Within DFT-HSE06, Ni_Bi in α-bismuth(III) selenide (remark: this charge state isn't settled) is found to have a d_min(Ni–Se), q = -1 of 2.58 Å and a displacement of Ni from the lattice site in charge state -1 of 0.25 Å.